Simulation summary

CdGa2Br2Cl6 (space group P-3) was studied in r2SCAN+rVV10, where its distance to the next valence band equals 0.41 eV.

Within r2SCAN+rVV10, CsCuCl2 (space group R-3m) is found to have a distance to the next valence band of 0.00 eV.

Within r2SCAN+rVV10, ordered W0.5Mo0.5Se0.5S1.5 (space group P3m1) is found to have a distance to the next valence band of 0.12 eV.

C10H18O7 (space group P21) was studied in r2SCAN+rVV10, where its distance to the next valence band equals 0.00 eV.

CsHfSe2F (space group P21/m) was studied in r2SCAN+rVV10, where its distance to the next valence band equals 0.08 eV.

RaSr2Y6O12 (space group P-6) was studied in DFT (r2SCAN), where its distance to the next valence band equals 0.00 eV.

Within r2SCAN+rVV10, RbBr2F (space group P4/mmm) is found to have a distance to the next valence band of 0.29 eV.

Mg3BiSb (space group P3m1) was studied in r2SCAN+rVV10, where its distance to the next valence band equals 0.22 eV.

Within DFT (r2SCAN), LiBaMoN3 (space group Cmcm) is found to have a distance to the next valence band of 0.00 eV.

CdB3O3(OH)5·H2O (space group P-1) was studied in r2SCAN+rVV10, where its distance to the next valence band equals 0.00 eV.

La5O4(SeO3)2Cl3 (space group C2/m) was studied in DFT (r2SCAN), where its distance to the next valence band equals 0.06 eV.

Within r2SCAN+rVV10, Fr2SeO3 (space group P-3m1) is found to have a distance to the next valence band of 0.05 eV.

ordered Ba0.25Sr0.75ZrSe3 (space group Pm) was studied in r2SCAN+rVV10, where its distance to the next valence band equals 0.06 eV.

Within r2SCAN+rVV10, C18H10N4 (space group C2/c) is found to have a distance to the next valence band of 0.24 eV.

Within r2SCAN+rVV10, YScSe3 (space group R3c) is found to have a distance to the next valence band of 0.03 eV.

Within DFT (r2SCAN), Ca2CuZn2As3 (space group P63/mmc) is found to have a distance to the next valence band of 0.00 eV.